First-principles data

Sn₂Se₃S (space group R-3m, No. 166); SevenNet-l3i5 (machine-learned potential); bulk elastic modulus: 29 GPa